Computed values

With r²SCAN+rVV10, we obtain for the reaction HfCl4 → HfCl3* + Cl* at a full inhibitor layer of phenylphosphonic acid (bound by PhPO3H2 → PC6H6O3* + ½ H2; 4.7 per nm²), less one molecule per cell, on clean (111) surface of copper (cell footprint 1.48 nm²) (remark: not checked against measurements; the inhibitors move aside, over an unknown barrier) a reaction energy before product desorption, relative to the separated reactants of -2.09 eV.